Fe2HgCl8 [C2/m] by r2SCAN+U+rVV10 shifted to the HSE06 gap => E_onset (direct absorption, α = 1/μm) 3.39 eV, calculated E_onset − E_g 0.15 eV, E_onset (direct absorption, α = 10/μm) 3.56 eV, direct absorption coefficient at 589 nm 0.00 per μm, ideal solar conversion efficiency of a 0.5 micron thick PV cell without phonon-assisted absorption 1.8 %
CoZnF6 [P-31c] by r2SCAN+U shifted to the HSE06 gap => E_onset (direct absorption, α = 1/μm) 3.82 eV, calculated E_onset − E_g 0.23 eV, E_onset (direct absorption, α = 10/μm) 3.98 eV, direct absorption coefficient at 589 nm 0.00 per μm, ideal solar conversion efficiency of a 0.5 micron thick PV cell without phonon-assisted absorption 0.4 %
Ta2BaF11 [Ibam] by r2SCAN meta-GGA => d(log moment)/d(log volume) 0.02, incompressibility K 54.9 GPa
buckhornite (AuBiPb2Te2S3) by r2SCAN+rVV10 => main component V_zz of the EFG tensor at Te -51.0 ×10²¹ V/m², EFG asymmetry parameter η at the Te site 0.20